DFT results

| crystal | symmetry | case | experimental value | method | remark | result |
|---|---|---|---|---|---|---|
| trigonal Ba$_2$TiMoS$_6$ | P$\bar{3}$m1, trigonal | - | - | PBEsol | - | density ρ 4.660 g/cm³; average distance from each atom to its closest neighbor 2.604 angstrom; a-axis length 6.704 angstrom; c-axis length 5.593 angstrom; average of the 6 shortest interatomic distances from the Mo site 2.416 angstrom |
| hexagonal Fe$_3$SSe$_2$ | P6$_3$/mmc, hexagonal | - | - | PBE | doubtful | density ρ 5.604 g/cm³; average distance from each atom to its closest neighbor 2.161 angstrom; a-axis length 3.653 angstrom; c-axis length 18.34 angstrom; first-shell ⟨d⟩ at the Fe site 2.203 angstrom |
| tetragonal Tl$_2$Pb$_2$CrO$_6$ | I4/mmm, tetragonal | - | - | PBE | - | density ρ 9.521 g/cm³; average distance from each atom to its closest neighbor 2.238 angstrom; a-axis length 3.718 angstrom; c-axis length 24.51 angstrom; average of the 4 shortest interatomic distances from the Cr site 1.859 angstrom |
| cubic perovskite KNiF$_3$ | Pm$\bar{3}$m, cubic | under uniaxial strain of -2.4% in the [110] direction | unstrained KNiF3 (cubic perovskite, Pm-3m): density = 3.986 g/cm³ (298 K, X-ray density) | PBE | - | density ρ 3.897 g/cm³; average distance from each atom to its closest neighbor 2.175 angstrom; shortest K–neighbor distance in the first coordination shell 2.798 angstrom; largest K–ligand distance in the first coordination shell 2.895 angstrom; average transverse strain 0.693 % |
| NaBaCeAsO6 | F-43m | -1.5% biaxial strain in the (001) plane | - | PBEsol | - | density ρ 5.951 g/cm³; average distance from each atom to its closest neighbor 2.076 angstrom; shortest Ba–neighbor distance in the first coordination shell 2.837 angstrom; largest Ba–ligand distance in the first coordination shell 2.871 angstrom; (001) out-of-plane strain 0.879 % |
| tetragonal Cu$_4$CoPtNi$_2$ | P4/mmm, tetragonal | - | - | PBEsol | - | density ρ 11.27 g/cm³; average distance from each atom to its closest neighbor 2.501 angstrom; a-axis length 3.583 angstrom; c-axis length 7.180 angstrom; average of the 12 shortest interatomic distances from the Cu site 2.536 angstrom |
| cubic TiMo$_2$Al | Fm$\bar{3}$m, cubic | - | - | LDA | - | density ρ 7.497 g/cm³; average distance from each atom to its closest neighbor 2.677 angstrom; a-axis length 6.183 angstrom; average of the 8 shortest interatomic distances from the Mo site 2.677 angstrom |
| CoAg | Pm-3m | - | - | PBEsol | - | density ρ 10.13 g/cm³; average distance from each atom to its closest neighbor 2.609 angstrom; a-axis length 3.013 angstrom; average of the 8 shortest interatomic distances from the Ag site 2.609 angstrom |
| monoclinic LiFeP$_2$O$_7$ | P2$_1$, monoclinic | AFM stacking of FM (001) layers | - | PBE | - | density ρ 2.911 g/cm³; average distance from each atom to its closest neighbor 1.613 angstrom |
| trigonal MgCu$_5$S$_3$Se$_3$ | P3m1, trigonal | - | - | r2SCAN | - | density ρ 4.782 g/cm³; average distance from each atom to its closest neighbor 2.283 angstrom; a-axis length 3.787 angstrom; c-axis length 18.88 angstrom; average of the 4 shortest interatomic distances from the Cu site 2.317 angstrom |
| rhombohedral AlBN$_2$ | R3m, rhombohedral | - | - | PBEsol | - | density ρ 3.333 g/cm³; average distance from each atom to its closest neighbor 1.642 angstrom; a-axis length 2.847 angstrom; c-axis length 14.01 angstrom; average of the 4 shortest interatomic distances from the Al site 1.824 angstrom |
| In4V2O7 | P-3m1 | - | - | PBE | - | density ρ 4.682 g/cm³; average distance from each atom to its closest neighbor 1.996 angstrom; a-axis length 5.943 angstrom; c-axis length 7.806 angstrom; first-shell ⟨d⟩ at the In site 2.865 angstrom |
| tetragonal RhCu$_2$ | I4/mmm, tetragonal | - | - | PBEsol | - | density ρ 10.43 g/cm³; average distance from each atom to its closest neighbor 2.538 angstrom; a-axis length 2.614 angstrom; c-axis length 10.71 angstrom; average of the 12 shortest interatomic distances from the Rh site 2.606 angstrom |
| orthorhombic CoPt | Imm2, orthorhombic | - | CoPt (phase not stated): density = 15.7 g/cm³ (X-ray density) | PBEsol | - | density ρ 16.31 g/cm³; average distance from each atom to its closest neighbor 2.572 angstrom; a-axis length 3.716 angstrom; unit-cell edge length b 3.764 angstrom; c-axis length 14.79 angstrom; average of the 12 shortest interatomic distances from the Co site 2.619 angstrom |
| trigonal CuAlNF | P3m1, trigonal | - | - | r2SCAN | - | density ρ 4.388 g/cm³; average distance from each atom to its closest neighbor 1.839 angstrom; a-axis length 3.106 angstrom; c-axis length 5.595 angstrom; average of the 4 shortest interatomic distances from the Al site 1.831 angstrom |
| trigonal MgCdSn$_8$Se$_{10}$ | P3m1, trigonal | - | - | r2SCAN | - | density ρ 4.819 g/cm³; average distance from each atom to its closest neighbor 2.844 angstrom; a-axis length 5.010 angstrom; c-axis length 29.74 angstrom; average of the 4 shortest interatomic distances from the Sn site 2.900 angstrom |
| trigonal TaMoSTe$_3$ | P3m1, trigonal | - | - | rVV10 | - | density ρ 7.581 g/cm³; average distance from each atom to its closest neighbor 2.707 angstrom; a-axis length 3.570 angstrom; c-axis length 13.73 angstrom; average of the 6 shortest interatomic distances from the Ta site 2.815 angstrom |
| rhombohedral Mg$_2$LaSbO$_6$ | R$\bar{3}$, rhombohedral | - | - | PBEsol | - | density ρ 5.220 g/cm³; average distance from each atom to its closest neighbor 2.050 angstrom; a-axis length 5.573 angstrom; average of the 9 shortest interatomic distances from the Mg site 2.497 angstrom |
| trigonal InGaPBi | P3m1, trigonal | - | - | PBE | - | density ρ 5.954 g/cm³; average distance from each atom to its closest neighbor 2.625 angstrom; a-axis length 4.301 angstrom; c-axis length 7.389 angstrom; average of the 4 shortest interatomic distances from the Bi site 2.849 angstrom |
| tetragonal SrTiRu$_2$Si$_2$ | P4mm, tetragonal | - | - | PBE | - | density ρ 5.357 g/cm³; average distance from each atom to its closest neighbor 2.589 angstrom; a-axis length 4.115 angstrom; c-axis length 7.207 angstrom; average of the 9 shortest interatomic distances from the Ti site 2.765 angstrom |
| hcp Nb | P63/mmc | - | Nb (bc cubic, Im-3m): density = 8.57 g/cm³ (293 K) | PBEsol | - | density ρ 8.589 g/cm³; average distance from each atom to its closest neighbor 2.829 angstrom; a-axis length 2.829 angstrom; c-axis length 5.185 angstrom; average of the 12 shortest interatomic distances from the Nb site 2.946 angstrom |
| tetragonal ZrTiN$_2$ | P4/mmm, tetragonal | - | - | PBE | - | density ρ 6.299 g/cm³; average distance from each atom to its closest neighbor 2.142 angstrom; a-axis length 3.154 angstrom; c-axis length 13.29 angstrom; average of the 6 shortest interatomic distances from the Zr site 2.255 angstrom |
| orthorhombic PtPd$_5$ | Pmmm, orthorhombic | - | - | PBE | - | density ρ 13.13 g/cm³; average distance from each atom to its closest neighbor 2.784 angstrom; a-axis length 2.784 angstrom; unit-cell edge length b 3.946 angstrom; c-axis length 8.368 angstrom; average of the 12 shortest interatomic distances from the Pd site 2.788 angstrom |
| CrReCo2P2 | Pmn21 | - | - | PBE | - | density ρ 9.943 g/cm³; average distance from each atom to its closest neighbor 2.260 angstrom; a-axis length 3.637 angstrom; unit-cell edge length b 5.737 angstrom; c-axis length 6.692 angstrom; first-shell ⟨d⟩ at the Cr site 2.400 angstrom |
| cubic Li$_2$PdGa | F$\bar{4}$3m, cubic | - | - | PBEsol | - | density ρ 5.736 g/cm³; average distance from each atom to its closest neighbor 2.614 angstrom; a-axis length 6.037 angstrom; average of the 8 shortest interatomic distances from the Pd site 2.614 angstrom |
| monoclinic Ti$_2$P$_2$As$_3$Br$_3$ | Cm, monoclinic | - | - | PBE+D3(BJ) | - | density ρ 4.722 g/cm³; average distance from each atom to its closest neighbor 2.377 angstrom; a-axis length 6.667 angstrom; unit-cell edge length b 10.87 angstrom; c-axis length 6.277 angstrom; conventional unit-cell parameter β 105.9 ° |
| trigonal VMoSe$_3$S | P3m1, trigonal | - | - | PBE+D3(BJ) | - | density ρ 6.117 g/cm³; average distance from each atom to its closest neighbor 2.458 angstrom; a-axis length 3.245 angstrom; c-axis length 12.38 angstrom; average of the 6 shortest interatomic distances from the V site 2.468 angstrom |
| cubic Mo$_2$Ni | Fm$\bar{3}$m, cubic | - | - | PBEsol | - | density ρ 9.058 g/cm³; average distance from each atom to its closest neighbor 2.462 angstrom; a-axis length 5.685 angstrom; average of the 8 shortest interatomic distances from the Ni site 2.462 angstrom |
| face-centered cubic Hf | - | - | Hf (α, P63/mmc): density = 13.1 g/cm³ (300 K) | PBEsol | - | density ρ 13.79 g/cm³; average distance from each atom to its closest neighbor 3.121 angstrom; a-axis length 4.413 angstrom; average of the 12 shortest interatomic distances from the Hf site 3.121 angstrom |
| orthorhombic ZrGe$_3$O$_8$ | Cmmm, orthorhombic | - | - | LDA | - | density ρ 6.048 g/cm³; average distance from each atom to its closest neighbor 1.900 angstrom; a-axis length 6.283 angstrom; unit-cell edge length b 6.428 angstrom; c-axis length 5.943 angstrom; average of the 6 shortest interatomic distances from the Ge site 1.901 angstrom |
| W3Nb2 | Fmmm | - | - | PBE | - | density ρ 14.56 g/cm³; average distance from each atom to its closest neighbor 2.757 angstrom; a-axis length 3.215 angstrom; unit-cell edge length b 4.551 angstrom; c-axis length 22.99 angstrom; average of the 8 shortest interatomic distances from the Nb site 2.827 angstrom |
| AlSb | F-43m | - | density = 4218 kg/m³ (298 K), a = 6.138 Å (zincblende, 300 K) | PBE | - | density ρ 4.098 g/cm³; average distance from each atom to its closest neighbor 2.695 angstrom; a-axis length 6.224 angstrom; average of the 4 shortest interatomic distances from the Al site 2.695 angstrom |